## hydroxylated monoclinic ZrO2(-111) surface (4.5 bridging OH/nm²), surface Zr atom (bonded to 6 O, and to F of the adsorbate; 1.5 Å below the adsorbate-free surface's top heavy atom) beside intact adsorbed ClF3, areal coverage of 0.75 per square nanometer
r2SCAN ΔSCF on r2SCAN+rVV10 geometries results
remark: its lab check passed, but had no case like this; at best metastable, as a reacted form is lower; less sure for a transition metal in a compound
core-level Zr 3d5/2 binding-energy shift (relative to the substrate's own line): -0.05 eV
initial-state part of the Zr 3d5/2 shift (relative to the substrate's own line): -0.20 eV
final-state (screening) part of the Zr 3d5/2 shift (relative to the substrate's own line): 0.15 eV